Simulation summary

A neutral O interstitial in Hf4ZrSe6Te4 [P3m1] (45-atom cell) was studied in HSE06+D3(BJ), where its density of states within about 0.4 eV of the Fermi level equals 0.090 states/eV per atom.
Mo incorporated on the Zr sublattice (site 1 of 2) in HfZr$_2$TiN$_4$ [P4mm] (1 in 8) was studied in mBEEF, where its density of states within about 0.4 eV of the Fermi level equals 0.360 states/eV per atom.
Cu incorporated on the Ge sublattice in spinel nickel germanate (1 in 8) was studied in r2SCAN (remark: doubtful), where its substitution energy equals 4.21 eV.
A neutral Ge-site vacancy (next to 6 Pt and 2 Si) in Pt$_7$PdGe$_2$Si$_6$ [Pm] (32-atom cell, from the pure elements) was studied in PET-OMAD-S (machine-learned potential), where its defect formation energy equals 1.06 eV.